{"formula": "Ac2ScMoO6", "sg": "P21/c, no. 14", "xc": "r2SCAN+U", "hole effective mass along b [mₑ]": 2.1, "m*_h,a [mₑ]": 3.0}
{"formula": "Li2HgRhF8", "sg": "Cmmm, no. 65", "xc": "DFT-r2SCAN", "hole effective mass along b [mₑ]": 3.8, "c-axis hole mass m_h,c [mₑ]": 6.2, "m*_h,a [mₑ]": 28}
{"formula": "CsK2MnCl5", "sg": "I4/mcm, no. 140", "xc": "r2SCAN+U+rVV10", "in-plane (ab) hole effective mass [mₑ]": 32, "c-axis hole mass m_h,c [mₑ]": 3.8}
{"formula": "Rb3CuO2", "sg": "P21/c, no. 14", "xc": "DFT-r2SCAN", "hole eff. mass (18° from c) [mₑ]": 29, "hole effective mass along b [mₑ]": 31}
{"formula": "CdMnH2Cl8", "sg": "C2/m, no. 12", "xc": "r2SCAN+U+rVV10", "hole effective mass along b [mₑ]": 2.3, "m*_h,a [mₑ]": 8.3}
{"formula": "CrSnO(BO3)", "sg": "Pnma, no. 62", "xc": "r2SCAN+U", "m*_h,a [mₑ]": 1.2, "c-axis hole mass m_h,c [mₑ]": 1.3, "hole effective mass along b [mₑ]": 2.2}
{"formula": "Ba2SrO3", "sg": "P-3m1, no. 164", "xc": "DFT-r2SCAN", "in-plane (ab) hole effective mass [mₑ]": 1.9, "c-axis hole mass m_h,c [mₑ]": 3.4}
{"formula": "K2TiTeS2", "sg": "Cmcm, no. 63", "xc": "r2SCAN+rVV10", "hole effective mass along b [mₑ]": 0.36, "c-axis hole mass m_h,c [mₑ]": 0.88, "m*_h,a [mₑ]": 5.6}
{"formula": "IrSBr", "sg": "Pmmn", "xc": "r2SCAN+rVV10", "hole effective mass along b [mₑ]": 0.072, "c-axis hole mass m_h,c [mₑ]": 1.1, "m*_h,a [mₑ]": 1.3}
{"formula": "FrAm(SeO4)2", "sg": "P-1", "xc": "DFT-r2SCAN", "hole effective mass along b [mₑ]": 3.9}
{"formula": "Cd4ZnO5", "sg": "I4", "xc": "DFT-r2SCAN", "in-plane (ab) hole effective mass [mₑ]": 0.89, "c-axis hole mass m_h,c [mₑ]": 2.4}
{"formula": "Ag3IrO4", "sg": "P4122, no. 91", "xc": "DFT-r2SCAN", "in-plane (ab) hole effective mass [mₑ]": 30, "c-axis hole mass m_h,c [mₑ]": 2.6}
{"formula": "Ba3U2VO9", "sg": "P-3m1, no. 164", "xc": "r2SCAN+U", "in-plane (ab) hole effective mass [mₑ]": 4.9}
{"formula": "Rb4KBr5", "sg": "Immm", "xc": "r2SCAN+rVV10", "m*_h,a [mₑ]": 3.3, "hole effective mass along b [mₑ]": 3.4, "c-axis hole mass m_h,c [mₑ]": 4.0}
{"formula": "Li2PtPoO6", "sg": "Pnn2, no. 34", "xc": "DFT-r2SCAN", "hole effective mass along b [mₑ]": 1.1, "m*_h,a [mₑ]": 3.6, "c-axis hole mass m_h,c [mₑ]": 9.7}
{"formula": "beta-trilead bis(orthophosphate)", "sg": "R-3m, no. 166", "xc": "r2SCAN+rVV10", "in-plane (ab) hole effective mass [mₑ]": 1.8, "c-axis hole mass m_h,c [mₑ]": 1.8}
{"formula": "H2Te2O3F4", "sg": "Fdd2", "xc": "r2SCAN+rVV10", "c-axis hole mass m_h,c [mₑ]": 2.8, "m*_h,a [mₑ]": 7.5, "hole effective mass along b [mₑ]": 50}
{"formula": "Cu2TeI4", "sg": "I4/m, no. 87", "xc": "r2SCAN+rVV10", "in-plane (ab) hole effective mass [mₑ]": 4.5, "c-axis hole mass m_h,c [mₑ]": 0.70}
{"formula": "Li2AgAsS4", "sg": "I-42m, no. 121", "xc": "DFT-r2SCAN", "in-plane (ab) hole effective mass [mₑ]": 1.2, "c-axis hole mass m_h,c [mₑ]": 3.3}
{"formula": "RbNaZrO3", "sg": "C2/c", "xc": "DFT-r2SCAN", "hole effective mass along a direction 14° from [10−1] [mₑ]": 2.0, "hole effective mass along a direction 16° from [101] [mₑ]": 2.7, "hole effective mass along b [mₑ]": 35}
{"formula": "C2H8N4O4Se", "sg": "P-1", "xc": "r2SCAN+rVV10", "m_h* (7° from b) [mₑ]": 1.5, "m* of holes at 15° from the normal to (001) [mₑ]": 8.6, "valence-band hole effective mass at an angle of 15° to the reciprocal axis a* [mₑ]": 34}
{"formula": "CsGaS2-mC16", "xc": "r2SCAN+rVV10", "m* of holes at 11° from the normal to (001) [mₑ]": 1.7, "effective hole mass along a direction 11° from the a axis [mₑ]": 2.2, "hole effective mass along b [mₑ]": 24}
{"formula": "CuGaCOCl4", "sg": "P-1, no. 2", "xc": "r2SCAN+rVV10", "hole effective mass along a direction 23° from [1−11] [mₑ]": 13, "hole effective mass along a direction 16° from [10−1] [mₑ]": 16}
{"formula": "Rb2NaCrO4", "sg": "P21, no. 4", "xc": "r2SCAN+U", "valence-band hole effective mass at an angle of 10° to the reciprocal axis a* [mₑ]": 13, "hole eff. mass (10° from c) [mₑ]": 24, "hole effective mass along b [mₑ]": 36}
{"formula": "C16H13Cl2P", "sg": "P-1, no. 2", "xc": "r2SCAN+rVV10", "effective hole mass along a direction 2° from the a axis [mₑ]": 2.2, "hole effective mass along a direction 2° from [01−1] [mₑ]": 5.2}
{"formula": "Yb5Ru2O12", "sg": "C2/m, no. 12", "xc": "DFT-r2SCAN", "hole effective mass along b [mₑ]": 1.8, "c-axis hole mass m_h,c [mₑ]": 3.7, "hole effective mass along a* [mₑ]": 20}
{"formula": "LaCuF6", "sg": "R-3", "xc": "DFT-r2SCAN", "in-plane (ab) hole effective mass [mₑ]": 33}
{"formula": "CaPbIn2O6", "sg": "R3", "xc": "DFT-r2SCAN", "in-plane (ab) hole effective mass [mₑ]": 6.8, "c-axis hole mass m_h,c [mₑ]": 9.0}
{"formula": "CH3NH3C4H5O6", "sg": "P1, no. 1", "xc": "r2SCAN+rVV10", "hole effective mass along a direction 7° from [101] [mₑ]": 4.1, "hole effective mass along a direction 21° from [11−1] [mₑ]": 7.0, "hole effective mass at 18° from the normal to the ac plane [mₑ]": 29}
{"formula": "CaGa2(SeO3)4", "sg": "P-1, no. 2", "xc": "DFT-r2SCAN", "hole effective mass along a direction 13° from [1−10] [mₑ]": 5.3, "hole effective mass along a direction 19° from [101] [mₑ]": 10, "hole effective mass along a direction 25° from [11−1] [mₑ]": 26}
{"formula": "SrLaAuSe3", "sg": "P21/m, no. 11", "xc": "r2SCAN+rVV10", "hole effective mass along b [mₑ]": 0.19, "m*_h,a [mₑ]": 1.3, "effective hole mass along the ab-plane normal [mₑ]": 7.8}
{"formula": "GdDyCu2O2Se2", "sg": "P4mm, no. 99", "xc": "DFT-r2SCAN", "in-plane (ab) hole effective mass [mₑ]": 0.62, "c-axis hole mass m_h,c [mₑ]": 3.0}